DFT results

With r2SCAN+U+rVV10, we obtain for FeMoCl6 [No. 189] a bulk modulus of 15 GPa.